First-principles data

| Formula | Space group | Theory | Result |
|---|---|---|---|
| ScCuGe | P-62m | PBEsol | energy of formation -0.72 eV per atom |
| CaZn5O6 | C222 | rigid-ion Morse (force field) | volume 12.6 Å³ per atom |